[r²SCAN+rVV10//rev-vdW-DF2] reaction AlH(acac)* → Al(acac)* + H* on Al-terminated θ-CuAl2(001), acac: acetylacetonate (remark: the same calculation in rev-vdW-DF2 missed its lab check; the surface itself rearranges): activation barrier from the adsorbed reactant = 1.02 eV